First-principles data

formula; symmetry; functional; result
Ca₁₃F₄₃In₆; R3; DFT (r2SCAN); "electron occupation of the 5s subshell per indium atom 0.5; indium 5s band centre (filled states only, Fermi level at zero) -8.84 eV; electron occupation of the 5p subshell per indium atom 0.5; indium 5p band centre (filled states only, Fermi level at zero) -8.45 eV; electron occupation of the 2p subshell per fluorine atom 5.7; fluorine 2p band centre (filled states only, Fermi level at zero) -7.19 eV"
Ge₃Hf₂N₃Ti₄; C2/c; DFT (r2SCAN); "electron occupation of the 5d subshell per hafnium atom 2.8; hafnium 5d band centre (filled states only, Fermi level at zero) -3.65 eV; electron occupation of the 3d subshell per titanium atom 2.8; titanium 3d band centre (filled states only, Fermi level at zero) -2.80 eV; electron occupation of the 4s subshell per germanium atom 1.4; germanium 4s band centre (filled states only, Fermi level at zero) -9.20 eV"
CoTe₄Y₅; I4/m; r²SCAN+rVV10; "electron occupation of the 5p subshell per tellurium atom 4.6; centre of gravity of the occupied Te 5p states with respect to the top of the valence band -3.71 eV"
Ga₂IrSc₆; Immm; DFT (r2SCAN); "electron occupation of the 4p subshell per gallium atom 2.7; gallium 4p band centre (filled states only, Fermi level at zero) -2.13 eV"
Cu₆Ga₅Hf₃; Immm; DFT (r2SCAN); "electron occupation of the 5d subshell per hafnium atom 3.1; hafnium 5d band centre (filled states only, Fermi level at zero) -2.46 eV; electron occupation of the 3d subshell per copper atom 9.7; copper 3d band centre (filled states only, Fermi level at zero) -3.57 eV; electron occupation of the 4s subshell per gallium atom 1.1; gallium 4s band centre (filled states only, Fermi level at zero) -7.30 eV"
Ga₁₆Pd₃Sc₄; P4/mmm; DFT (r2SCAN); "electron occupation of the 3d subshell per scandium atom 2.0; scandium 3d band centre (filled states only, Fermi level at zero) -2.44 eV; electron occupation of the 4d subshell per palladium atom 9.2; palladium 4d band centre (filled states only, Fermi level at zero) -4.55 eV; electron occupation of the 4s subshell per gallium atom 1.1; gallium 4s band centre (filled states only, Fermi level at zero) -7.01 eV"
AuCuInPd; F4̄3m; DFT (r2SCAN); "electron occupation of the 5s subshell per indium atom 1.2; indium 5s band centre (filled states only, Fermi level at zero) -6.45 eV; electron occupation of the 5p subshell per indium atom 2.4; indium 5p band centre (filled states only, Fermi level at zero) -3.73 eV"
O₈SiSn₆; P6₃mc; DFT (r2SCAN); "electron occupation of the 5s subshell per tin atom 1.5; centre of gravity of the occupied Sn 5s states with respect to the top of the valence band -4.28 eV; electron occupation of the 5p subshell per tin atom 1.3; centre of gravity of the occupied Sn 5p states with respect to the top of the valence band -3.02 eV; electron occupation of the 3p subshell per silicon atom 0.9; centre of gravity of the occupied Si 3p states with respect to the top of the valence band -5.33 eV"